## triclinic ZnVO3 (001) (P-1), 19.9 Å thick layer
HSE06 results
mean distance to the nearest neighbour: 1.806 Å
distance between the film's outermost nuclei: 18.76 Å
shortest distance between two atoms: 1.656 Å

## tetragonal PtPd4Au4 (I4/mmm)
SCAN+rVV10 results
computed band gap: 0.00 eV